Simulation summary

pre-reaction complex of the gas-phase ligand exchange HfH3(CH3O) + BH3 → HfH4 + BH2OCH3, 2S+1 = 1; ωB97X-D3(BJ); Hf-O distance (bond that the reaction breaks) 1.89 Å; Hf-O Mayer bond order (bond that the reaction breaks) 1.16; B-H distance (bond that the reaction breaks) 1.26 Å; B-H Mayer bond order (bond that the reaction breaks) 0.68; Hf-H distance (bond that the reaction forms) 2.11 Å; Hf-H Mayer bond order (bond that the reaction forms) 0.29
transition state of the first step in aqueous-phase Hf-O cleavage of the HfO2 model compound Hf(OH)3-OHf(OH)3 by F⁻, 2 further explicit waters, etchant at 1 mol/L, a path on which the metal first binds the new group; at this point: Hf-F forms; B3LYP-D4/C-PCM; Hf-O distance (bond to the leaving group) 2.020 Å; magnitude of the imaginary frequency 98 cm-1; Hf-F distance (forming bond) 2.870 Å; angle between the forming bond and the bond to the leaving group 77 degrees